Calculations on CaPb2Br2Cl4 (space group Cm) with vdW-DF-C09 yield a compression modulus of 28 GPa.
Calculations on trigonal Ba1 O3 Sr2 (space group P-3m1, No. 164) with r2SCAN yield a compression modulus of 87 GPa.
With PBEsol, we obtain for Hg8S3SeTe4 (space group P3m1) a compression modulus of 47 GPa.
With MACE-MPA-0 (machine-learned potential), we obtain for monoclinic Al2 Ga2 Ge1 Sb2 Te1 (space group C2, No. 5) a compression modulus of 49 GPa.
Calculations on tetragonal Pd1 Ru4 Si5 (space group P4/mmm, No. 123) with PBEsol yield a compression modulus of 251 GPa.
With PBEsol, we obtain for cubic Ni2 Sn1 (space group Fd-3m, No. 227) a compression modulus of 154 GPa.
With SevenNet-0 (machine-learned potential), we obtain for SrCO3 (space group R3m) a compression modulus of 48 GPa. In the lab, SrCO3 (strontianite, Pnma) shows a bulk modulus of 58 GPa (diamond-anvil direct volume measurement).
Calculations on trigonal ordered Mg0.5Zn0.5RhGa (space group P-3m1, No. 164) with PBEsol yield a compression modulus of 140 GPa.
Calculations on monoclinic ordered Mg0.5Hg0.25Zn0.25Se0.25Te0.75 (space group Cm, No. 8) with PET-OMat-S (machine-learned potential) yield a compression modulus of 37 GPa.
Calculations on monoclinic yttrium(III) selenide (Y2Se3) (space group C2/c, No. 15) with PBEsol yield a compression modulus of 47 GPa.
Calculations on trigonal Fe3 Si1 Ti2 (space group P-3m1, No. 164) with r2SCAN yield a compression modulus of 234 GPa.
Calculations on tetragonal B1 Cu2 Ga1 S4 (space group I-4, No. 82) with PET-OMAD-S (machine-learned potential) yield a compression modulus of 99 GPa.
With r2SCAN, we obtain for NiRh3Si8 (space group Pm-3m) a compression modulus of 171 GPa.
Calculations on MoCu2Al (space group P4/mmm) with SevenNet-l3i5 (machine-learned potential) yield a compression modulus of 145 GPa.
Calculations on MgLaNi2Zn2 (space group P-3m1) with PBEsol yield a compression modulus of 87 GPa.
Calculations on Cu2SnCl6 (space group R-3) with LDA yield a compression modulus of 30 GPa.